Task: estimate the hybrid DFT (HSE06) result for NpBi2K3Te6 (No. 12).
Answer: calculated minimum direct energy gap 2.34 eV